optB88-vdW//rev-vdW-DF2 gives the reaction Ru(CH2CHCHCH2)(PhEt)* → Ru(cyclo[C(CH2CH2)CHCHCHCHCH])(CH2CHCHCH2)* + H* on Ru(10-15) precovered with 5.9 NH per nm² (1.69 nm² cell, PhEt: ethylbenzene) (remark: the same calculation in rev-vdW-DF2 missed its lab check on clean surfaces' barriers; the layer rearranges into a higher form than its reference, and a lower one may exist; the barrier may be far too high, as the path may not begin at the reactant's lowest pose; the search may have missed a lower arrangement of the layer) an energy barrier for the surface reaction from the adsorbed initial state of 1.13 eV.

optB88-vdW//rev-vdW-DF2 gives the reaction chd* → cyclo[CH2CHCHCHCHCH]* + H* on Rh(111) precovered with 1.9 (Cp) per nm² (1.57 nm² cell, chd: 1,3-cyclohexadiene) (remark: the same calculation in rev-vdW-DF2 missed its lab check on clean surfaces' barriers) an energy barrier for the surface reaction from the adsorbed initial state of 0.44 eV.

optB88-vdW//rev-vdW-DF2 predicts that the reaction MoHCp(CO)3* → MoHCp(CO)2* + CO* on Mo(110) precovered with 11.4 H per nm² (periodic surface cell of 1.75 square nanometres) (remark: the same calculation in rev-vdW-DF2 missed its lab check on clean surfaces' barriers; it may split as it lands; the saddle has no imaginary mode on a rigid slab; DFT didn't follow the whole path; the saddle is mainly another motion than the bond's breaking) has an energy barrier for the surface reaction from the adsorbed initial state of 0.06 eV.

RPBE//rev-vdW-DF2 gives the reaction AlH3(N(CH3)3)* → AlH2(N(CH3)3)* + H* on Ir(111) precovered with 2.5 Me-amd per nm² (1.61 nm² cell, Me-amd: N,N'-dimethylacetamidinate) (remark: it may split as it lands) an energy barrier for the surface reaction from the adsorbed initial state of 0.79 eV.